First-principles data

Crystal; Space group; Case; Functional; Remark; Electron affinity [eV]
ordered Mg0.2Cd0.8O(0 0 1) slab; I4/m; 4.6 Å thick; r²SCAN+D3(BJ); -; 4.1
Mo2SSe3; -; Te substituting for Se (site 2 of 3) in a sheet, 1 in 18; r²SCAN+D3(BJ); doubtful; 4.3